tetragonal RuTiSr2O6 (P4/mmm), substitutional H impurity at the O site (H(O)) (next to 2 Ru), 1 in 24
functional: r2SCAN
cell parameter a: 5.576 angstrom
c-axis lattice parameter: 3.851 angstrom
average distance from the impurity site to the 2 nearest atoms: 1.850 angstrom
relative change in mean atomic volume: -0.295 %